Simulation summary

SevenNet-0 (machine-learned potential) run on CdHgMg₂Se₄ (Pm, #6) finished: bulk modulus B_0 = 22 GPa
PET-MAD-S 1.6 (machine-learned potential) run on Cu₂SrTe₂ (I4/mmm, #139) (remark: doubtful: the cell is unstable against strain in DFT) finished: bulk modulus B_0 = 51 GPa
HSE run on GaRhTi (P6₃/mmc, #194) finished: bulk modulus B_0 = 183 GPa
vdW-DF2 run on KScTe₂ (P3̄m1, #164) finished: bulk modulus B_0 = 28 GPa
GGA-PBEsol run on MgSnCu3Ag (R3m) finished: bulk modulus B_0 = 108 GPa
HSE run on Pd₂V₃ (I4/mmm, #139) finished: bulk modulus B_0 = 194 GPa
GGA-PBEsol run on AlTaTiW (P4mm, #99) finished: bulk modulus B_0 = 176 GPa
SevenNet-0 (machine-learned potential) run on HfPtS₈V₂ (C2/m, #12) finished: bulk modulus B_0 = 34 GPa
HSE run on AgBiPb (P6₃mc, #186) finished: bulk modulus B_0 = 46 GPa
GGA-PBEsol run on Be2CdSSe2 (Cmc21) finished: bulk modulus B_0 = 73 GPa
HSE run on MoPtRhTa (Pmmm, #47) finished: bulk modulus B_0 = 290 GPa
GGA-PBEsol run on Al₃As₄Ga₂InSb₂ (Cm, #8) finished: bulk modulus B_0 = 61 GPa
MACE-MPA-0 (machine-learned potential) run on InNiY₂ (P4/mmm, #123) finished: bulk modulus B_0 = 64 GPa
PET-OMAD-S (machine-learned potential) run on ordered ZnSe₀.₅Te₀.₅ (Pmn2₁, #31) finished: bulk modulus B_0 = 54 GPa
MACE-MPA-0 (machine-learned potential) run on Au5Al (Cmmm) finished: bulk modulus B_0 = 127 GPa
HSE12s run on SrInN (P4/nmm) finished: bulk modulus B_0 = 66 GPa